| Formula | System | Theory | Average In-O bond length to the surface before the kick [angstrom] | net Bader charge of the kicked indium atom prior to recoil [e] | Average net atomic charge (Bader) per O atom bonded to it before the recoil is applied [e] |
|---|---|---|---|---|---|
| bare bixbyite In2O3(111) | recoil ejection of In from the surface, In atom held by 5 In-O bonds to the surface, 0.87 Å below the outermost atom, recoil direction 25° from the outward normal with random open azimuth, 1.78 nm² cell, 0 K | r2SCAN | 2.17 | 1.88 | -1.25 |